Task: estimate the EAM (force field) result for cubic TaCo2 in Fd-3m, #227.
Answer: lowest optical phonon at the zone centre (negative if imaginary) 62.95 cm⁻¹

Task: estimate the DFT (PBE) result for BaSb2O6 in P-31m.
Answer: lowest optical phonon at the zone centre (negative if imaginary) 86.93 cm⁻¹, mean electronic relative permittivity 3.463 and long-wavelength refractive index (mean over directions) 1.861

Q: What does PET-MAD-S 1.6+D3(BJ) (machine-learned potential) give for marcasite-type RuAs2?
A: The lowest optical phonon at the zone centre (negative if imaginary) is 131.6 cm⁻¹.

Task: estimate the MACE-MPA-0 (machine-learned potential) result for Sr2RuSnO6 in P4/mmm (remark: not the ground state).
Answer: lowest optical phonon at the zone centre (negative if imaginary) 45.30 cm⁻¹

Task: estimate the DFT (r2SCAN) result for α-CdSO4 in Pmn21.
Answer: lowest optical phonon at the zone centre (negative if imaginary) 63.87 cm⁻¹

Q: What does SevenNet-l3i5 (machine-learned potential) give for ZnO in P42/mnm (+2% uniaxial strain along [001])?
A: The lowest optical phonon at the zone centre (negative if imaginary) is 49.60 cm⁻¹.

Q: What does DFT (PBEsol) give for rhombohedral CdHgSSe in R3m, #160 (-1.5% uniaxial strain along [0001], other dimensions held)?
A: The lowest optical phonon at the zone centre (negative if imaginary) is 26.15 cm⁻¹.

Task: estimate the PET-OMat-S (machine-learned potential) result for Heusler VFe2Al (-3% uniaxial strain along [001]).
Answer: lowest optical phonon at the zone centre (negative if imaginary) 238.0 cm⁻¹

Q: What does DFT (PBEsol) give for WZ AlAs?
A: The lowest optical phonon at the zone centre (negative if imaginary) is 66.82 cm⁻¹.

Task: estimate the DFT (PBE) result for orthorhombic TaMoCo2 in Cmmm, #65.
Answer: lowest optical phonon at the zone centre (negative if imaginary) 57.26 cm⁻¹

Task: estimate the PET-OMat-S (machine-learned potential) result for rhombohedral Nb4CrN5 in R-3m, #166.
Answer: lowest optical phonon at the zone centre (negative if imaginary) -55.23 cm⁻¹

Task: estimate the PET-OMAD-S (machine-learned potential) result for fluorite-type CoSi2 (+1% uniaxial strain along [111], other dimensions held).
Answer: lowest optical phonon at the zone centre (negative if imaginary) 320.1 cm⁻¹

Q: What does r2SCAN+rVV10 give for SnSiS4 in P-4m2?
A: The lowest optical phonon at the zone centre (negative if imaginary) is 42.20 cm⁻¹.

Q: What does MACE-MPA-0 (machine-learned potential) give for rhombohedral Ga5ScN6 in R3, #146?
A: The lowest optical phonon at the zone centre (negative if imaginary) is 134.3 cm⁻¹.

Q: What does PET-OMAD-S+D3(BJ) (machine-learned potential) give for trigonal In4TeSeS2 in P3m1, #156?
A: The lowest optical phonon at the zone centre (negative if imaginary) is 10.71 cm⁻¹.

Q: What does MACE-MPA-0 (machine-learned potential) give for tetragonal PbFCl in P4/nmm, #129 (on the lattice of BaFCl)?
A: The lowest optical phonon at the zone centre (negative if imaginary) is -74.25 cm⁻¹.

Q: What does PET-MAD-S 1.6 (machine-learned potential) give for trigonal Ag3Cu4Al3 in P3m1, #156?
A: The lowest optical phonon at the zone centre (negative if imaginary) is 33.73 cm⁻¹.

Q: What does MACE-MPA-0 (machine-learned potential) give for tetragonal CaPbSn2O6 in P4/mmm, #123?
A: The lowest optical phonon at the zone centre (negative if imaginary) is -128.5 cm⁻¹.

Task: estimate the MACE-MPA-0 (machine-learned potential) result for Fe2CoPt in Amm2.
Answer: lowest optical phonon at the zone centre (negative if imaginary) 88.82 cm⁻¹

Q: What does DFT (PBE) give for cubic Ba2PbTiO6 in Fm-3m, #225 (remark: doubtful)?
A: The lowest optical phonon at the zone centre (negative if imaginary) is -36.78 cm⁻¹.

Task: estimate the GFN1-xTB (tight binding) result for SbGa3P4 in R3m.
Answer: lowest optical phonon at the zone centre (negative if imaginary) -29.42 cm⁻¹

Q: What does DFT (LDA) give for InGaSe2 in R3m (-2.4% biaxial strain in the (0001) plane)?
A: The lowest optical phonon at the zone centre (negative if imaginary) is 47.46 cm⁻¹.

Q: What does DFT (PBE) give for hexagonal CuInSe2 in P6_3/mmc, #194?
A: The lowest optical phonon at the zone centre (negative if imaginary) is 10.61 cm⁻¹.

Q: What does MACE-MPA-0 (machine-learned potential) give for tetragonal Sr3HfTiO7 in I4mm, #107?
A: The lowest optical phonon at the zone centre (negative if imaginary) is -168.9 cm⁻¹.

Task: estimate the DFT (PBE) result for hcp Re in P6_3/mmc, #194 (-1.6% uniaxial strain along [1-100]) (remark: doubtful).
Answer: lowest optical phonon at the zone centre (negative if imaginary) 88.77 cm⁻¹

Q: What does PET-OMAD-S (machine-learned potential) give for tetragonal ordered Zr0.5Hf0.5O2 in P-4m2, #115 (at 6 GPa)?
A: The lowest optical phonon at the zone centre (negative if imaginary) is 123.3 cm⁻¹.

Q: What does MACE-MPA-0 (machine-learned potential) give for tetragonal Cd2Mn3O5 in I4/mmm, #139?
A: The lowest optical phonon at the zone centre (negative if imaginary) is 68.94 cm⁻¹.

Task: estimate the PET-MAD-S 1.6 (machine-learned potential) result for tetragonal HfNbC2 in P4/mmm, #123 (-0.8% biaxial strain in the (100) plane).
Answer: lowest optical phonon at the zone centre (negative if imaginary) 162.5 cm⁻¹

Q: What does MACE-MPA-0 (machine-learned potential) give for Ca2InTaO6 in P4/mmm?
A: The lowest optical phonon at the zone centre (negative if imaginary) is -155.0 cm⁻¹.

Q: What does PET-OMat-S (machine-learned potential) give for cubic V3In2N in P4_132, #213?
A: The lowest optical phonon at the zone centre (negative if imaginary) is -79.49 cm⁻¹.

Q: What does PET-MAD-S 1.6 (machine-learned potential) give for trigonal GaAlBAs3 in P3m1, #156?
A: The lowest optical phonon at the zone centre (negative if imaginary) is 47.32 cm⁻¹.

Q: What does DFT (PBEsol) give for AlB2-type BaGa2?
A: The lowest optical phonon at the zone centre (negative if imaginary) is 78.65 cm⁻¹.